DFT results

Formula & Space group & System & Theory & Remark & Result \\
\hline
Cd$_{2}$Zn$_{2}$S$_{3}$Te & R3m, No. 160 & -2% biaxial strain in the (0001) plane & Stillinger-Weber (force field) & - & energy difference ΔE with respect to the unstrained lattice 10.59 meV atom⁻¹; average of the two in-plane principal stresses (tension taken as positive) -3.577 GPa \\
Zr$_{3}$S$_{2}$Se$_{4}$ & P-3m1, No. 164 & +1% biaxial strain in the (0001) plane & GFN1-xTB (tight binding) & doubtful: it relaxed to a cell whose proportions differ from the given one's by over 8% & energy difference ΔE with respect to the unstrained lattice 1.433 meV atom⁻¹; average of the two in-plane principal stresses (tension taken as positive) 0.946 GPa \\
MgB$_{2}$GeN$_{4}$ & I-42m, No. 121 & -2.4% uniaxial strain along [100] & DFT (PBEsol) & - & energy difference ΔE with respect to the unstrained lattice 3.567 meV atom⁻¹; uniaxial stress σ (positive in tension) -5.482 GPa \\
Mg$_{2}$ZnO$_{3}$ & Cc, No. 9 & +1.2% biaxial strain in the (001) plane & PET-OMat-S (machine-learned potential) & - & energy difference ΔE with respect to the unstrained lattice 2.608 meV atom⁻¹; average of the two in-plane principal stresses (tension taken as positive) 2.788 GPa \\
GaAlAs$_{2}$ & P3m1, No. 156 & +1.5% biaxial strain in the (0001) plane, other dimensions held & GFN1-xTB (tight binding) & - & energy difference ΔE with respect to the unstrained lattice 4.625 meV atom⁻¹; average of the two in-plane principal stresses (tension taken as positive) 2.062 GPa \\
Y$_{4}$Te$_{3}$S$_{4}$ & C2/m, No. 12 & +3.6% shear strain between [100] and [010] & PET-MAD-S 1.6 (machine-learned potential) & - & energy difference ΔE with respect to the unstrained lattice 2.638 meV atom⁻¹; shear stress component 0.834 GPa \\
BaCu$_{2}$HfS$_{4}$ & I222, No. 23 & +2.4% uniaxial strain along [100], other dimensions held & DFT (PBEsol) & - & energy difference ΔE with respect to the unstrained lattice 3.425 meV atom⁻¹; uniaxial stress σ (positive in tension) 1.985 GPa \\
FePtNi10 & C2/m & -1.6% uniaxial strain along [010] & SevenNet-0 (machine-learned potential) & - & energy difference ΔE with respect to the unstrained lattice 0.919 meV atom⁻¹; uniaxial stress σ (positive in tension) -1.574 GPa \\
MgHg$_{3}$ZnTe$_{5}$ & R3m, No. 160 & +2.4% uniaxial strain along [11-20] & DFT (r2SCAN) & - & energy difference ΔE with respect to the unstrained lattice 2.397 meV atom⁻¹; uniaxial stress σ (positive in tension) 0.941 GPa \\
CsRb$_{2}$Ir$_{3}$S$_{6}$ & Cm, No. 8 & -1% biaxial strain in the (001) plane & MS-B86bl & - & energy difference ΔE with respect to the unstrained lattice 2.749 meV atom⁻¹; average of the two in-plane principal stresses (tension taken as positive) -1.939 GPa \\
B3N2P & Imm2 & +3.6% biaxial strain in the (100) plane & DFT (PBEsol) & - & energy difference ΔE with respect to the unstrained lattice 42.31 meV atom⁻¹; average of the two in-plane principal stresses (tension taken as positive) 23.18 GPa \\
rhombohedral tungsten disulfide & - & -1.2% uniaxial strain along [1-100] & rev-vdW-DF2 & - & energy difference ΔE with respect to the unstrained lattice 1.960 meV atom⁻¹; uniaxial stress σ (positive in tension) -2.822 GPa \\
W3MoSe8 & P-6m2 & -1.2% biaxial strain in the (0001) plane & r2SCAN+rVV10 & - & energy difference ΔE with respect to the unstrained lattice 4.505 meV atom⁻¹; average of the two in-plane principal stresses (tension taken as positive) -2.967 GPa \\
2H-YCuO$_{2}$ & P6$_{3}$/mmc, No. 194 & +1.6% uniaxial strain along [0001] & DFT (r2SCAN) & - & energy difference ΔE with respect to the unstrained lattice 2.694 meV atom⁻¹; uniaxial stress σ (positive in tension) 3.555 GPa \\
tetragonal scheelite BiVO4 & I41/a & +3% biaxial strain in the (110) plane & optB88-vdW & - & energy difference ΔE with respect to the unstrained lattice 12.24 meV atom⁻¹; average of the two in-plane principal stresses (tension taken as positive) 4.289 GPa \\
Sr$_{3}$Sc$_{2}$O$_{6}$ & I4/mmm, No. 139 & +2.4% biaxial strain in the (001) plane & vdW-DF3-opt1 & - & energy difference ΔE with respect to the unstrained lattice 11.90 meV atom⁻¹; average of the two in-plane principal stresses (tension taken as positive) 5.370 GPa \\
GaAlB2N4 & Cm & -1.6% biaxial strain in the (100) plane & SevenNet-l3i5 (machine-learned potential) & - & energy difference ΔE with respect to the unstrained lattice 7.620 meV atom⁻¹; average of the two in-plane principal stresses (tension taken as positive) -9.283 GPa \\
TaRhNi$_{4}$ & F-43m, No. 216 & -0.75% biaxial strain in the (001) plane & SevenNet-0 (machine-learned potential) & - & energy difference ΔE with respect to the unstrained lattice 1.001 meV atom⁻¹; average of the two in-plane principal stresses (tension taken as positive) -1.766 GPa \\
Mg2BeS3 & Cc & +4.5% shear strain between [010] and [001] & PET-OMat-S+D3(BJ) (machine-learned potential) & - & energy difference ΔE with respect to the unstrained lattice 4.245 meV atom⁻¹; shear stress component 1.578 GPa \\
NbS & P-6m2 & +1% biaxial strain in the (10-10) plane & SevenNet-0 (machine-learned potential) & - & energy difference ΔE with respect to the unstrained lattice 3.296 meV atom⁻¹; average of the two in-plane principal stresses (tension taken as positive) 3.298 GPa \\
BN & F-43m & +2.4% uniaxial strain along [001] & optB88-vdW & - & energy difference ΔE with respect to the unstrained lattice 7.490 meV atom⁻¹; uniaxial stress σ (positive in tension) 17.42 GPa \\
MgZnO$_{2}$ & P-4m2, No. 115 & -1% uniaxial strain along [001] & DFT (r2SCAN) & - & energy difference ΔE with respect to the unstrained lattice 0.116 meV atom⁻¹; uniaxial stress σ (positive in tension) -0.654 GPa \\
Sr$_{3}$SSe$_{2}$ & P-3m1, No. 164 & +1% uniaxial strain along [1-100] & optB86b-vdW & - & energy difference ΔE with respect to the unstrained lattice 0.563 meV atom⁻¹; uniaxial stress σ (positive in tension) 0.664 GPa \\
chalcopyrite CdGeAs2 & I-42d & +2.4% shear strain between [001] and [110] & DFT (r2SCAN) & - & energy difference ΔE with respect to the unstrained lattice 1.919 meV atom⁻¹; shear stress component 1.013 GPa \\
beta-cristobalite silica & I-42d, No. 122 & +2.4% shear strain between [110] and [001] & non-SCC DFTB (tight binding) & - & energy difference ΔE with respect to the unstrained lattice 0.643 meV atom⁻¹; shear stress component 0.618 GPa \\
Zr$_{8}$AgAuIn$_{2}$ & C2/m, No. 12 & +2% biaxial strain in the (001) plane & HISS+SOC & doubtful & energy difference ΔE with respect to the unstrained lattice -1.070 meV atom⁻¹ \\
GeBi$_{2}$Te$_{4}$ & R-3m, No. 166 & -1.5% uniaxial strain along [0001] & r2SCAN+rVV10 & - & energy difference ΔE with respect to the unstrained lattice 0.732 meV atom⁻¹; uniaxial stress σ (positive in tension) -0.482 GPa \\
Rb2PdF5 & P4/mmm & -1.2% biaxial strain in the (100) plane & rev-vdW-DF2 & - & energy difference ΔE with respect to the unstrained lattice 1.582 meV atom⁻¹; average of the two in-plane principal stresses (tension taken as positive) -1.097 GPa \\
ilmenite-type lithium niobate & - & +1% biaxial strain in the (11-20) plane & CHGNet 0.3.0 (machine-learned potential) & - & energy difference ΔE with respect to the unstrained lattice 0.609 meV atom⁻¹; average of the two in-plane principal stresses (tension taken as positive) 0.874 GPa \\
MgCdO$_{2}$ & R-3m, No. 166 & +2% biaxial strain in the (0001) plane & DFT (r2SCAN) & - & energy difference ΔE with respect to the unstrained lattice 7.488 meV atom⁻¹; average of the two in-plane principal stresses (tension taken as positive) 5.423 GPa \\
CdZn$_{3}$O$_{4}$ & R3m, No. 160 & -2.4% biaxial strain in the (11-20) plane, other dimensions held & DFT (r2SCAN) & doubtful: two programs disagree under PBEsol & energy difference ΔE with respect to the unstrained lattice 14.69 meV atom⁻¹ \\
gallium(II) sulfide & Pnnm, No. 58 & +1% uniaxial strain along [100] & DFT (r2SCAN) & - & energy difference ΔE with respect to the unstrained lattice 0.106 meV atom⁻¹; uniaxial stress σ (positive in tension) 0.155 GPa \\